Calculated properties

formula, case, functional, remark, result
interstitial H in amorphous InGaZnO4 (cooled at 3 K/ps), "168-atom sample no. 3, Fermi level at the conduction band minimum, against ½H2", HSE06 (relaxed in HSE06), a learned potential made the glass; not checked against measurements, "ΔE_f of the most stable configuration among the sites, q = +1 -0.81 eV; formation energy at the energetically preferred site for net charge -1, taking only the hydride form for the -1 state 0.93 eV; minimum formation energy across sites in the -1 charge state (O–H configuration with two electrons trapped nearby) 0.24 eV"
interstitial hydrogen in amorphous indium gallium zinc oxide (In:Ga:Zn = 1:3:6), "simulation cell of 154 atoms, sample ID 8, Fermi level at the conduction band bottom, energies vs. ½H2", HSE06 (relaxed in HSE06), a learned potential made the glass; not checked against measurements; includes a lasting rearrangement of the glass, minimum formation energy across sites in the -1 charge state (O–H configuration with two electrons trapped nearby) 0.20 eV
hydrogen interstitial (H_i) in amorphous Ga-Zn oxide with Ga:Zn = 2:1, "simulation cell of 168 atoms, sample ID 6, Fermi level at the conduction band bottom, energies vs. ½H2", DD-PBE0, a learned potential made the glass; not checked against measurements; includes a lasting rearrangement of the glass, minimum formation energy across sites in the -1 charge state (O–H configuration with two electrons trapped nearby) -0.40 eV
"oxygen vacancy in amorphous mixed In–Ga oxide, metal ratio In:Ga = 1:1", "simulation cell of 180 atoms, sample ID 4, Fermi level at the conduction band bottom, energies vs. ½O2", HSE06 hybrid DFT, a learned potential made the glass; not checked against measurements; corrected for the glass's own relaxation, "ΔE_f of the most stable configuration among the sites, q = +2 2.08 eV"
interstitial hydrogen in amorphous indium gallium zinc oxide (In:Ga:Zn = 1:4:1), "average over samples, Fermi energy at the conduction band bottom, with respect to ½H2", HSE06 (relaxed in HSE06), a learned potential made the glass; not checked against measurements, "ΔE_f of the most stable configuration among the sites, q = +1 -0.66 eV; formation energy at the energetically preferred site for net charge -1, taking only the hydride form for the -1 state 0.25 eV"
hydrogen interstitial (H_i) in amorphous Ga-Zn oxide with Ga:Zn = 1:2, "simulation cell of 156 atoms, sample ID 7, Fermi level at the conduction band bottom, energies vs. ½H2", HSE06 hybrid DFT, a learned potential made the glass; not checked against measurements, "ΔE_f of the most stable configuration among the sites, q = +1 -0.93 eV; formation energy at the energetically preferred site for net charge -1, taking only the hydride form for the -1 state 0.07 eV"
interstitial hydrogen in amorphous indium gallium zinc oxide (In:Ga:Zn = 2:1:3), "simulation cell of 162 atoms, sample ID 4, Fermi level at the conduction band bottom, energies vs. ½H2", HSE06 (relaxed in HSE06), a learned potential made the glass; not checked against measurements, "ΔE_f of the most stable configuration among the sites, q = +1 -1.31 eV; formation energy at the energetically preferred site for net charge -1, taking only the hydride form for the -1 state 0.80 eV; minimum formation energy across sites in the -1 charge state (O–H configuration with two electrons trapped nearby) 0.03 eV"
vacant O site in amorphous In–Ga–Zn oxide (In:Ga:Zn = 3:1:2), "average over samples, Fermi energy at the conduction band bottom, with respect to ½O2", r2SCAN meta-GGA, a learned potential made the glass; not checked against measurements, "ΔE_f of the most stable configuration among the sites, q = +2 1.44 eV; ΔE_f of the most stable configuration among the sites, q = 0 2.58 eV"
"oxygen vacancy in amorphous mixed In–Ga oxide, metal ratio In:Ga = 1:5", "simulation cell of 180 atoms, sample ID 7, Fermi level at the conduction band bottom, energies vs. ½O2", HISS, a learned potential made the glass; not checked against measurements, "ΔE_f of the most stable configuration among the sites, q = +2 3.94 eV; ΔE_f of the most stable configuration among the sites, q = 0 3.35 eV"
hydrogen interstitial (H_i) in amorphous Ga-Zn oxide with Ga:Zn = 1:1, "simulation cell of 162 atoms, sample ID 4, Fermi level at the conduction band bottom, energies vs. ½H2", HSE06 hybrid DFT, a learned potential made the glass; not checked against measurements, "ΔE_f of the most stable configuration among the sites, q = +1 -0.37 eV; formation energy at the energetically preferred site for net charge -1, taking only the hydride form for the -1 state 0.13 eV"
"oxygen vacancy in amorphous mixed In–Zn oxide, metal ratio In:Zn = 5:1", "simulation cell of 174 atoms, sample ID 7, Fermi level at the conduction band bottom, energies vs. ½O2", r2SCAN meta-GGA, a learned potential made the glass; not checked against measurements, "ΔE_f of the most stable configuration among the sites, q = 0 2.82 eV"
vacant O site in amorphous In–Ga–Zn oxide (In:Ga:Zn = 2:1:1), "simulation cell of 171 atoms, sample ID 2, Fermi level at the conduction band bottom, energies vs. ½O2", HISS, a learned potential made the glass; not checked against measurements; corrected for the glass's own relaxation, "ΔE_f of the most stable configuration among the sites, q = +2 3.08 eV"
interstitial H in amorphous In-Ga-Zn oxide (In:Ga:Zn = 4:1:1), "174-atom sample no. 1, Fermi level at the conduction band minimum, against ½H2", r2SCAN meta-GGA, a learned potential made the glass; not checked against measurements; the trap may ionise in a larger cell; includes a lasting rearrangement of the glass, minimum formation energy across sites in the -1 charge state (O–H configuration with two electrons trapped nearby) 0.43 eV
vacant O site in amorphous In–Ga–Zn oxide (In:Ga:Zn = 1:2:1), "simulation cell of 171 atoms, sample ID 3, Fermi level at the conduction band bottom, energies vs. ½O2", HSE06 (relaxed in HSE06), a learned potential made the glass; not checked against measurements; corrected for the glass's own relaxation, "ΔE_f of the most stable configuration among the sites, q = +2 2.58 eV"
interstitial hydrogen in amorphous indium gallium zinc oxide (In:Ga:Zn = 5:1:3), "simulation cell of 168 atoms, sample ID 4, Fermi level at the conduction band bottom, energies vs. ½H2", HISS, a learned potential made the glass; not checked against measurements, "ΔE_f of the most stable configuration among the sites, q = +1 -0.99 eV; formation energy at the energetically preferred site for net charge -1, taking only the hydride form for the -1 state 0.60 eV"
vacant O site in amorphous In–Ga–Zn oxide (In:Ga:Zn = 5:1:6), "simulation cell of 162 atoms, sample ID 6, Fermi level at the conduction band bottom, energies vs. ½O2", r2SCAN meta-GGA, a learned potential made the glass; not checked against measurements, "ΔE_f of the most stable configuration among the sites, q = +2 1.92 eV; ΔE_f of the most stable configuration among the sites, q = 0 2.67 eV"